Calculations on CaZn2(PO4)2 (space group P-1) (at 600 K) with r2SCAN yield a κ_L ∥ a (within one 100 nm grain) of 1.3 W m⁻¹ K⁻¹, a lattice thermal conductivity κ_L of an individual 100 nm crystallite along the b axis of 1.1 W m⁻¹ K⁻¹ and a single-grain lattice thermal conductivity κ_l (c axis, 100 nm grain) of 1.2 W m⁻¹ K⁻¹.
With r2SCAN+rVV10, we obtain for CrTeS4 (space group P2/m) (at 300 K) a κ_L ∥ a (within one 100 nm grain) of 7.8 W m⁻¹ K⁻¹, a lattice thermal conductivity κ_L of an individual 100 nm crystallite along the b axis of 12 W m⁻¹ K⁻¹ and a single-grain lattice thermal conductivity κ_l (c axis, 100 nm grain) of 0.95 W m⁻¹ K⁻¹.
With r2SCAN+rVV10, we obtain for magnesium thiogallate (space group R-3m) (at 600 K) a κ_L ∥ a (within one 100 nm grain) of 7.3 W m⁻¹ K⁻¹, a lattice thermal conductivity κ_L of an individual 100 nm crystallite along the b axis of 7.3 W m⁻¹ K⁻¹ and a single-grain lattice thermal conductivity κ_l (c axis, 100 nm grain) of 0.71 W m⁻¹ K⁻¹.
With r2SCAN, we obtain for Sc2Se3 (space group C2/m) (at 300 K) a κ_L ∥ a (within one 100 nm grain) of 3.2 W m⁻¹ K⁻¹, a lattice thermal conductivity κ_L of an individual 100 nm crystallite along the b axis of 3.0 W m⁻¹ K⁻¹ and a single-grain lattice thermal conductivity κ_l (c axis, 100 nm grain) of 2.4 W m⁻¹ K⁻¹.
Calculations on Rh2(SeO3)3 (space group P63/m) (at 600 K) with r2SCAN yield a κ_L ∥ a (within one 100 nm grain) of 1.4 W m⁻¹ K⁻¹, a lattice thermal conductivity κ_L of an individual 100 nm crystallite along the b axis of 1.4 W m⁻¹ K⁻¹ and a single-grain lattice thermal conductivity κ_l (c axis, 100 nm grain) of 4.0 W m⁻¹ K⁻¹.
With r2SCAN, we obtain for Ca2(BO3)Cl (space group P21/c) (at 600 K) a κ_L ∥ a (within one 100 nm grain) of 1.9 W m⁻¹ K⁻¹, a lattice thermal conductivity κ_L of an individual 100 nm crystallite along the b axis of 2.0 W m⁻¹ K⁻¹ and a single-grain lattice thermal conductivity κ_l (c axis, 100 nm grain) of 1.6 W m⁻¹ K⁻¹.
Calculations on calcium hafnate (space group R-3) (at 600 K) with r2SCAN yield a κ_L ∥ a (within one 100 nm grain) of 3.7 W m⁻¹ K⁻¹, a lattice thermal conductivity κ_L of an individual 100 nm crystallite along the b axis of 3.7 W m⁻¹ K⁻¹ and a single-grain lattice thermal conductivity κ_l (c axis, 100 nm grain) of 2.6 W m⁻¹ K⁻¹.
With r2SCAN, we obtain for BaAl4O7 (space group Pnma) (at 600 K) a κ_L ∥ a (within one 100 nm grain) of 1.7 W m⁻¹ K⁻¹, a lattice thermal conductivity κ_L of an individual 100 nm crystallite along the b axis of 1.4 W m⁻¹ K⁻¹ and a single-grain lattice thermal conductivity κ_l (c axis, 100 nm grain) of 2.0 W m⁻¹ K⁻¹.